First-principles data

a C dangling bond (backed by three Si, a C adatom on the hollow site) with added H near the interface of SiO2 on the polar faces of 4H-SiC (model 3), 0.4 Å into the amorphous SiO2 from interface 1, the Si face, (0001), of 4H-SiC against SiO2
functional: HSE
remark: one site in one model; one charge is only metastable; a lower structure may be missing; this method missed its lab check
(0/-1) charge transition level above the VBM of 4H-SiC: 3.49 eV